PBEsol run on Co diffusion along the Σ13 (31-40)[0001] symmetric tilt grain boundary in hcp Ru (remark: the same calculation in r2SCAN missed its lab check) finished: migration barrier of the pair of substitutional Co and a vacancy on Ru sites (along [0001]) = 1.71 eV, migration barrier of the pair of substitutional Co and a vacancy on Ru sites (along [5-720]) = 2.13 eV, migration barrier of the Co interstitial or interstitialcy (along [0001]) = 2.05 eV, migration barrier of the Co interstitial or interstitialcy (along [5-720]) = 2.24 eV